Computed values

When a C substitutional on As (CAs) in zinc blende gallium(III) arsenide (charge -1) is calculated with HSE06, the on-site IFC of C (isotropic) is 14.9 eV/Å².
We ran harmonic transition-state theory on r²SCAN+rVV10//rev-vdW-DF2 on CCCC(ads) → 2 C2(ads) on NiSi2(111) with Si termination (remark: the same calculation in rev-vdW-DF2 missed its lab check on barriers; the surface itself rearranges) and found that its lg(k_fwd/s⁻¹) at 200 °C is 5.8, its lg(k_fwd/s⁻¹) at 300 °C is 7.1, its lg(k_fwd/s⁻¹) at 400 °C is 8.1 and its 300 °C reverse rate constant per site at unit coverages, log10(k/s⁻¹) is 6.6.
We ran transition-state theory on rev-vdW-DF2//r²SCAN+rVV10 on the reaction Ge2H6 → GeH2(GeH3)* + H* (opening one of the surface's Si-O bonds) on dehydrated amorphous SiO2 with 1.4 free OH groups per nm² and strained, exposed Si atoms (1.45 nm² cell, gas at 10 Pa) (remark: this method missed its lab check on sticking probabilities; one patch of a glass that a learned potential made; the product can fall back, so it assumes a further step that takes 1 s; the slab has a lower form) and found that its log10(r_net / s⁻¹) per site at 150 °C, competing reactions neglected is -3.5, its log10(r_net / s⁻¹) per site at 250 °C, competing reactions neglected is -4.9, its log10(r_net / s⁻¹) per site at 350 °C, competing reactions neglected is -6.2 and its log10(r_net / s⁻¹) per site at 450 °C, competing reactions neglected is -7.1.
When O interstitial near the o-HfO2(100)/a-SiO2 interface (6.2 Å into the amorphous SiO2 from interface 2, bonded to 2 Si at charge 0, bonded to 2 Si at charge -2) is calculated with TASK (remark: one site in one model; its depth differs with its charge; the same calculation in HSE06 missed its lab check), the Fermi energy, from the orthorhombic HfO2 VBM, at which charge states 0 and -2 are equally stable is 1.92 eV.
When H interstitial in amorphous InGaZnO4 (cooling rate 270 K/ps) (168-atom sample no. 2) is calculated with DD-PBE0 (remark: a learned potential made the glass; not checked against measurements), the +1/-1 charge-state transition level measured downward from the CBM (each charge at its preferred site, non-hydride configurations excluded at -1) is -0.41 eV and the trap depth below EC of the (+1/-1) level, with the energetically preferred site taken for each charge is -0.06 eV.
We ran LAK on r²SCAN geometries on an In atom (bonded to 6 O; 3.49 Å from the defect) at interstitial H (charge -1; as H on metal; nearest metals In at 1.9 Å, In at 2.0 Å, Ga at 2.6 Å, Ga at 3.1 Å and In at 3.1 Å) in a-In–Ga–Zn–O with cation ratio In:Ga:Zn = 2:2:1 (remark: such values missed their lab check, which had only other elements; a learned potential made the glass; usually not the lowest form at this charge) and found that its QCC C_Q for In-115 is 214 MHz.
We ran rev-vdW-DF2 on the reaction RuCp2* + O* → Ru(cyclo[CCHCHCHCH])(Cp)* + OH* on Ru(10-11) (remark: this method missed its lab check) and found that its reaction barrier referenced to the separately adsorbed reactants is 1.05 eV.
We ran TASK on r²SCAN geometries on In-doped SiGe (F-43m, 6.25% of Ge sites substituted, 1.5×10²¹ cm⁻³) (ordered alloy, periodic array of neutral dopants, at the undoped r2SCAN lattice, no spin-orbit coupling) (remark: the same calculation in HSE06 missed its lab check) and found that its m*h,opt is 0.327 mₑ and its Drude plasma frequency is 2.49 eV.